Calculated properties

1. Ni(CO)4* → Ni(CO)3* + CO* step on Si-terminated NiSi2(111) already holding 5.2 CO* per nm², periodic surface cell of 1.15 square nanometres: rev-vdW-DF2 (remark: the surface itself rearranges) breaking Ni-C bond distance at the TS 2.33 Å, magnitude of the imaginary vibrational wavenumber at the saddle point, slab kept rigid 118 cm⁻¹, net Bader charge of the adsorbate at the transition state -1.00 e, ZPE correction to the forward barrier -0.05 eV